rev-vdW-DF2 predicts that the band of the O-H stretch of OH bonded to Hf and Sn (one mode per cell) at the reacting site after the step Sn-O-H* + HfCl4 → Sn-O-HfCl3* + HCl (earlier: SnCl4 binds at O-H and loses Cl as HCl, then H2O replaces the grafted group's Cl with OH, releasing HCl (three times)) on alpha-cristobalite SiO2 (101) surface carrying 4.9 × 10¹⁴ single silanols/cm² (1.6 nm² cell) (remark: the product may have lower forms) has an average interatomic distance in the bonds that stretch of 0.975 Å.